DFT results

We ran r2SCAN+rVV10 on the reaction O-H* + Ru(EtCp)2 → O-Ru(EtCp)* + EtCpH (Ru(EtCp)2 = bis(ethylcyclopentadienyl)ruthenium) at a full inhibitor layer of aniline (bound by aniline + OH* → C6H6N* + H2O; 4.6 per nm²), less one molecule per cell, on hydroxylated m-HfO2(-111) (2.3 terminal OH/nm², 2.3 bridging OH/nm²) (1.31 nm² cell) (remark: not checked against measurements; from a constrained structure, not a true saddle) and found that its transition-state energy (relative to the separated reactants) is 5.62 eV, its activation barrier (from the adsorbed state) is 6.44 eV and its shift of the transition-state energy by the inhibitor (inhibited less uninhibited surface, each at its best site) is 4.70 eV.

We ran optB88-vdW//r2SCAN+rVV10 on the reaction [C4H9S]* + TaCl5 → Cl* + [C4H9S]TaCl4 at a full inhibitor layer of butanethiol (bound by BuSH → C4H9S* + ½ H2; 6.1 per nm²), less one molecule per cell, on bare tungsten(110) (1.48 nm² cell) (remark: not checked against measurements; other bonds change too; the reference layer relaxed to a lower form; the top may be a constrained point on the way into the layer) and found that its transition-state energy (relative to the separated reactants) is 0.11 eV.

When the reaction [C8H17S]* + Ru(tmm)(CO)3 → [C8H17S]Ru(tmm)(CO)2* + CO (Ru(tmm)(CO)3 = tricarbonyl(trimethylenemethane)ruthenium) at a full inhibitor layer of 1-octanethiol (bound by OctSH → C8H17S* + ½ H2; 5.7 per nm²) on bare ruthenium(0001) (1.57 nm² cell) is calculated with rev-vdW-DF2//r2SCAN+rVV10 (remark: not checked against measurements; from a constrained structure, not a true saddle), the transition-state energy (relative to the separated reactants) is 3.52 eV and the activation barrier (from the adsorbed state) is 3.78 eV.

We ran rev-vdW-DF2//r2SCAN+rVV10 on the reaction [C5H7O2]* + RuCpEt(CO)2 → Et* + [C5H7O2]Ru(C5H5)(CO)2* (RuCpEt(CO)2 = dicarbonyl(cyclopentadienyl)(ethyl)ruthenium) at a full inhibitor layer of acetylacetone (enol) (bound by Hacac → C5H7O2* + ½ H2; 3.4 per nm²) on TiN (100), bare (1.78 nm² cell) (remark: not checked against measurements; from a constrained structure, not a true saddle) and found that its transition-state energy (relative to the separated reactants) is 4.54 eV.

We ran r2SCAN+rVV10 on the reaction MoCl5 → MoCl4* + Cl* at a full inhibitor layer of butanethiol (bound by BuSH → C4H9S* + ½ H2; 5.9 per nm²) on bare copper(100) (1.01 nm² cell) (remark: not checked against measurements; an unconfirmed saddle) and found that its transition-state energy (relative to the separated reactants) is 0.53 eV and its shift of the transition-state energy by the inhibitor (inhibited less uninhibited surface, each at its best site) is 4.73 eV.

When the reaction [C8H17O3P]H* + HfCl4 → [C8H17O3P]HfCl3* + HCl at a full inhibitor layer of octylphosphonic acid (bound by OctPO3H2 + OH* → PC8H18O3* + H2O; 4.1 per nm²) on amorphous SiO2 with 4.1 OH per nm² (1.45 nm² cell) is calculated with ωB97M-V//r2SCAN+rVV10 (remark: not checked against measurements; a higher saddle may lie on the way; from a constrained structure, not a true saddle; one patch of a glass that a learned potential made; the slab has a lower form; the top may be a constrained point on the way into the layer), the transition-state energy (relative to the separated reactants) is -0.17 eV.

We ran HSE06-D3(BJ)//r2SCAN+rVV10 with a ωB97M-V cluster correction on the reaction Ge-H* + MoOCl4 → Ge-Cl* + MoHOCl3 on H-terminated Si0.5Ge0.5(100)-(2×1) (one H per dimer atom) (1.22 nm² cell) (remark: r2SCAN+rVV10 missed its lab check on barriers; one random arrangement of the alloy) and found that its transition-state energy (relative to the separated reactants) is -0.13 eV.

When the reaction MoF6 → MoF6* (between the inhibitors) at a full inhibitor layer of trimethoxy(propyl)silane (bound by Si(nPr)(OMe)3 → SiC5H13O2* + CH2O* + ½ H2; 2.0 per nm²) on bare molybdenum(110) (1.54 nm² cell) is calculated with r2SCAN+rVV10 (remark: not checked against measurements; the top may be a constrained point on the way into the layer), the transition-state energy (relative to the separated reactants) is -1.88 eV.

We ran HSE06-D3(BJ)//r2SCAN+rVV10 on the reaction Si(nPr)(OMe)3 → Si(nPr)(OMe)2* + OMe* (Si(nPr)(OMe)3 = trimethoxy(propyl)silane) on (0001) surface of wurtzite CoO bearing 5.7 bridging OH groups per square nanometre, representing cobalt native oxide (1.40 nm² cell) (remark: r2SCAN+rVV10 missed its lab check on barriers; a higher saddle may lie on the way; a lower path may exist) and found that its transition-state energy (relative to the separated reactants) is -0.67 eV.